amorphous SiO₂ with a surface OH density of 4.1 nm⁻², loss peak (mostly the O-H stretch of OH bonded to Si) in the infrared difference spectrum (after less before, reacting groups only, field normal to the surface, 20 cm-1 line width) of the step O-H* + SiMe3(NEt2) → O-SiMe2(NEt2)* + CH4, A_cell = 1.5 nm² by r2SCAN+rVV10 (remark: such values missed their lab check in r2SCAN+rVV10; one small patch, and a learned potential made the glass; the product may have lower forms) → harmonic wavenumber 3861 cm⁻¹